Calculated properties

According to MACE-MPA-0 (machine-learned potential), Co3Ni2Si10 (space group C2/m) (-1% uniaxial strain along [010]) has an energy difference ΔE with respect to the unstrained lattice of 0.790 meV/atom and a uniaxial stress (tension positive) of -1.905 GPa.

At the PET-OMAD-S (machine-learned potential) level, monoclinic InGa2Al3N6 (space group Cm, no. 8) shows a V/N of 11.5 Å³ per atom.

At the GGA-PBE level, Ti3N2P2 (space group P21/m) shows a density of states N(E) averaged over approximately E_F ± 0.4 eV of 0.213 states/eV per atom.

At the PBE+U level, YCo3Ni4O12 (space group Im-3) shows a formation energy of -1.43 eV per atom.

According to GGA-PBEsol, cubic Cs2PdI6 (space group Fm-3m, no. 225) (+2% uniaxial strain along [110], other dimensions held) (remark: without LO-TO splitting) has an ω_max(Γ) of 200 1/cm.

At the PBE+D3(BJ) level, zinc-blende InSb (space group F-43m) (+2% uniaxial strain along [001], other dimensions held) shows a computed electronic band gap of 0.00 eV. As measured, unstrained InSb (cubic, F-43m) has a band gap of 0.18 eV (300 K).

According to PBE+D3, monoclinic GePb5C5Sn (space group Cm, no. 8) (+2% biaxial strain in the (001) plane) has a V/N of 21.3 Å³ per atom.

According to GGA-PBEsol, rhombohedral Mn2HfTiO6 (space group R3, no. 146) has a formation energy of -2.58 eV per atom.

According to LDA, monoclinic ordered Sn0.375Si0.625 (space group Cm, no. 8) (-1.2% uniaxial strain along [100]) has a d_max from Sn to its first coordination shell of 2.714 Å and an average Poisson strain of 0.262 %.

According to GW (G₀W₀@PBE), β-SiC (+1% biaxial strain in the (001) plane) has a computed electronic band gap of 2.05 eV. In experiments on unstrained SiC (3C, F-43m), the band gap is 2.2 eV (bulk).

According to HSE, a nanosheet of ZrTe2 (remark: doubtful: this k-mesh is coarse for a metal) has a WF of 4.87 eV.

According to GGA-PBEsol, rhombohedral ordered In0.4Ga0.6P (space group R3m, no. 160) has a V/N of 22.2 Å³ per atom.

According to GGA-PBE, orthorhombic Li2InFeSe4 (space group F222, no. 22) has a net magnetization of 0.00 μB per atom.

According to r²SCAN, tetragonal In2GaAlSb4 (space group P-4m2, no. 115) (+3% uniaxial strain along [001]) has an a-axis length of 4.449 Å, a unit cell dimension c of 13.11 Å, a mass density of 5.206 g cm⁻³, an average nearest-neighbour interatomic distance of 2.731 Å, a d_min(Ga–first shell) of 2.697 Å and a d_max from Ga to its first coordination shell of 2.697 Å.

According to GGA-PBE, monoclinic ordered Ta0.5Nb0.5P (space group C2, no. 5) (-0.5% biaxial strain in the (010) plane) has a V/N of 15.9 Å³ per atom.

At the r²SCAN level, tetragonal NbNiAl2 (space group I-4m2, no. 119) (+3% biaxial strain in the (001) plane, other dimensions held) shows a density of states N(E) averaged over approximately E_F ± 0.2 eV of 0.846 states/eV per atom, an energy difference ΔE with respect to the unstrained lattice of 26.08 meV/atom and an average in-plane normal stress (+ tensile, − compressive) of 9.226 GPa.

At the MACE-MPA-0 (machine-learned potential) level, orthorhombic CoFe (space group Pmm2, no. 25) shows a formation energy of -0.01 eV per atom.

At the GGA-PBEsol level, monoclinic HfCoNi2Si4 (space group Pm, no. 6) shows a V/N of 12.8 Å³ per atom.

According to PET-OMat-S (machine-learned potential), GeSn2N4 (space group I-42d) (at 4 GPa) has a V/N of 13.4 Å³ per atom.

According to LDA, trigonal AlSb2PTe5 (space group P3m1, no. 156) has a computed electronic band gap of 0.00 eV.

According to GGA-PBEsol, trigonal LuY2N3 (space group P-3m1, no. 164) has a formation energy of -1.94 eV per atom.

According to GGA-PBEsol, orthorhombic MgV2O4 (space group Imma, no. 74) (remark: doubtful: it includes the strain energy of another functional's geometry) has a formation energy of -2.37 eV per atom.

According to GGA-PBEsol, orthorhombic TaV3O8 (space group Amm2, no. 38) (+1% uniaxial strain along [010]) has a d_max from V to its first coordination shell of 2.027 Å and an average Poisson strain of -0.438 %.

At the SevenNet-l3i5 (machine-learned potential) level, monoclinic ordered Ta0.4Nb0.6N (space group C2/m, no. 12) shows a V/N of 11.0 Å³ per atom.